Simulation summary

Formula & Case & Method & Remark & HOMO energy relative to the polar Pca2_1 film, anion-aligned [eV] & CBM relative to the polar Pca21 film's CBM, anion-aligned [eV] \\
\hline
polar orthorhombic (Pca21) ZrO2 with uncompensated vacancies on 3.12% of the O sites & clamped to the polar phase's (001) plane at -2% biaxial strain, in its own lowest orientation, Zr32O62 cell & HSE06 on r²SCAN+rVV10 geometries & not checked against measurements & 0.02 & -0.07 \\
monoclinic (P21/c) HfO2 with La on 6.25% of the cation sites and Nb on 6.25% of the cation sites & clamped to the polar phase's (001) plane at +2% biaxial strain, in its own lowest orientation, one quasi-random Hf28La2Nb2O64 cell & HSE06 on r²SCAN+rVV10 geometries & not checked against measurements & 0.07 & -0.07 \\
La-substituted m-phase HfO2 (P21/c) with a La cation fraction of 6.25% and a compensating O-vacancy fraction of 1.56% & film constrained in plane to the (001) net of the polar phase, biaxially strained by -2%, own lowest-energy orientation, alloy modeled by one Hf30La2O63 SQS & HSE06 on r²SCAN+rVV10 geometries & not checked against measurements & -0.04 & 0.04 \\
Ce:Hf0.5Zr0.5O2 in the antipolar Pbca phase, 12.5 cation% Ce & film constrained in plane to the (111) net of the polar phase, biaxially strained by -2%, own lowest-energy orientation, alloy modeled by one Hf14Zr14Ce4O64 SQS & HSE06 on r²SCAN+rVV10 geometries & not checked against measurements & -0.12 & -0.02 \\
Be-substituted m-phase ZrO2 (P21/c) with a Be cation fraction of 3.12% and a compensating O-vacancy fraction of 1.56% & film constrained in plane to the (111) net of the polar phase, biaxially strained by 0%, own lowest-energy orientation, alloy modeled by one Zr31BeO63 SQS & HSE06 on r²SCAN+rVV10 geometries & not checked against measurements; the monoclinic phase is strongly distorted & -0.09 & 0.19 \\
antipolar Pbca phase of ZrO2 with Nd substituted on 6.25% of the cation sites and 1.56% of the O sites vacant for charge compensation & film constrained in plane to the (111) net of the polar phase, biaxially strained by +2%, own lowest-energy orientation, alloy modeled by one Zr30Nd2O63 SQS & HSE06 on r²SCAN+rVV10 geometries & not checked against measurements; 4f levels left out & -0.07 & 0.26 \\
polar orthorhombic (Pca21) ZrO2 with Zn on 3.12% of the cation sites and compensating vacancies on 1.56% of the O sites & clamped to the polar phase's (111) plane at -2% biaxial strain, in its own lowest orientation, one quasi-random Zr31ZnO63 cell & HSE06 on r²SCAN+rVV10 geometries & not checked against measurements & 0.00 & 0.00 \\
Pca2₁ Hf0.5Zr0.5O2 with 3.12% Sr on cation sites, compensated by vacancies on 1.56% of O sites & film constrained in plane to the (001) net of the polar phase, biaxially strained by -1%, own lowest-energy orientation, alloy modeled by one Zr16Hf15SrO63 SQS & HSE06 on r²SCAN+rVV10 geometries & not checked against measurements & 0.00 & 0.00 \\
Pca2₁ ZrO2 with 6.25% Ga on cation sites, compensated by vacancies on 1.56% of O sites & film constrained in plane to the (111) net of the polar phase, biaxially strained by -1%, own lowest-energy orientation, alloy modeled by one Zr30Ga2O63 SQS & HSE06 on r²SCAN+rVV10 geometries & not checked against measurements; the polar phase is strongly distorted; the best-oriented polar phase is strongly distorted & 0.00 & 0.00 \\
monoclinic ZrO2 (P21/c) with uncompensated O vacancies on 1.56% of O sites & Zr32O63 supercell in its lowest-energy orientation, clamped to the 0% biaxially strained (111) plane of the polar phase & HSE06 on r²SCAN+rVV10 geometries & not checked against measurements; the monoclinic phase is strongly distorted & 0.07 & 0.10 \\